Calculated properties

| Compound | Space group | System | Method | Remark | Result |
|---|---|---|---|---|---|
| alpha-NaAlO2 | R-3m | - | PBEsol+D3 | - | calculated smallest valence-to-conduction band gap at the same k-point 5.130 eV |
| Ba2GeO4 | I4/mmm | - | PBEsol+D3 | - | calculated smallest valence-to-conduction band gap at the same k-point 2.663 eV |
| ZnBaO₂ | P3₁21, no. 152 | - | hybrid DFT (HSE06) | - | calculated smallest valence-to-conduction band gap at the same k-point 3.962 eV |
| SnAl₂ZnO₆ | P3̄m1, no. 164 | +0.8% biaxial strain parallel to (0001) | PBE0 | - | calculated smallest valence-to-conduction band gap at the same k-point 1.197 eV |
| 3R-CuLaO₂ | - | - | DFT (r2SCAN) | - | calculated smallest valence-to-conduction band gap at the same k-point 2.751 eV |
| LiC2HO2 | P-1 | +3% uniaxial strain along [100] | LMBJ | - | calculated smallest valence-to-conduction band gap at the same k-point 4.418 eV |
| MgLiP | P6₃mc, no. 186 | - | hybrid DFT (HSE06) | - | calculated smallest valence-to-conduction band gap at the same k-point 2.859 eV |
| PbHgSe2 | P3m1 | - | hybrid DFT (HSE06) | - | calculated smallest valence-to-conduction band gap at the same k-point 0.956 eV |
| ZnLiFrTeSe | C222₁, no. 20 | - | hybrid DFT (HSE06) | - | calculated smallest valence-to-conduction band gap at the same k-point 2.456 eV |
| GeSi₇ | Cm, no. 8 | cell parameters taken from SnSi₇ | hybrid DFT (HSE06) | - | calculated smallest valence-to-conduction band gap at the same k-point 1.502 eV |
| SbNTe | P2₁/c, no. 14 | - | DFT (LDA) | - | calculated smallest valence-to-conduction band gap at the same k-point 0.795 eV |
| KHBr₂ | R3̄m, no. 166 | ε_[11̄00] = -2.4%, uniaxial | TPSSh | - | calculated smallest valence-to-conduction band gap at the same k-point 5.609 eV |
| BiInCsH | P3m1, no. 156 | - | SG4 | doubtful: the gap is so narrow that the bands may be crossed or inverted | calculated smallest valence-to-conduction band gap at the same k-point 0.066 eV |
| PtPdSr₂H₈ | C2/m, no. 12 | - | HSE12+SOC | - | calculated smallest valence-to-conduction band gap at the same k-point 3.305 eV; hole effective mass (harmonic mean over directions) 0.573 m0 |
| Al₃Ga₂InSb₆ | P3m1, no. 156 | - | r2SCAN50 | - | calculated smallest valence-to-conduction band gap at the same k-point 2.826 eV |
| Sc₂KF₇ | Cmmm, no. 65 | - | hybrid DFT (HSE06) | - | calculated smallest valence-to-conduction band gap at the same k-point 8.367 eV |